Computed values

We ran GFN1-xTB (tight binding) on Sn$_{2}$Si$_{3}$Ge$_{5}$ [Imm2, #44] (+3% uniaxial strain along [010], other dimensions held) and found that its E$_{strained}$ − E$_{unstrained}$ is 8.181 meV per atom and its uniaxial stress (tension positive) is 3.440 GPa.

When Ga$_{6}$AlSb$_{7}$ [R3, #146] is calculated with r²SCAN, the calculated E$_{g}$^dir is 0.336 eV.

We ran GW (G0W0@PBE) on Sn3S2Se4 [R3] and found that its calculated E$_{g}$^dir is 1.375 eV.

When TaVO5 [P21/m] (+3.38% shear strain between [010] and [001]) is calculated with SevenNet-l3i5 (machine-learned potential), the E$_{strained}$ − E$_{unstrained}$ is 1.088 meV per atom and the shear component of the stress tensor is 0.777 GPa.

We ran SevenNet-0 (machine-learned potential) on MgSnAs$_{2}$ [R3m, #160] and found that its enthalpy of formation is -0.29 eV/atom.

We ran GGA-PBEsol on an atomically thin sheet of CoBrCl (+0.5% biaxial strain in its plane) and found that its max. atomic spin moment m$_{s}$ is 2.436 μ_B, its E$_{strained}$ − E$_{unstrained}$ is 0.313 meV per atom and its mean normal membrane stress (tension positive) is 0.272 N/m.

We ran MACE-MPA-0 (machine-learned potential) on SbGa$_{2}$AlP$_{4}$ [P-4m2, #115] (remark: without LO-TO splitting) and found that its maximum zone-center phonon frequency (no LO-TO splitting) is 405 cm^-1.

When Hf3NbN4 [R-3m] (-3% biaxial strain in the (0001) plane, other dimensions held) is calculated with RPBE, the calculated E$_{gap}$ is 0.00 eV.

We ran PET-OMAD-S (machine-learned potential) on Mo$_{3}$TiS$_{8}$ [P-6m2, #187] (remark: doubtful: it includes the strain energy of another functional's geometry) and found that its enthalpy of formation is -1.03 eV/atom.

When HgZn$_{2}$Pb [F-43m, #216] is calculated with PET-OMat-S (machine-learned potential), the enthalpy of formation is 0.21 eV/atom.

We ran GGA-PBE on a sheet of BiSbSeTe2 (+1% biaxial strain in its plane) and found that its average distance from each atom to its closest neighbor is 2.994 Å, its thickness d from the bottommost to the topmost atom is 7.139 Å, its shortest Sb nearest-neighbour distance is 2.943 Å and its d$_{max}$ from Sb to its first coordination shell is 3.178 Å.

We ran PET-OMat-S (machine-learned potential) on TaTi$_{2}$IrO$_{8}$ [Pmmm, #47] (remark: without LO-TO splitting) and found that its maximum zone-center phonon frequency (no LO-TO splitting) is 754 cm^-1.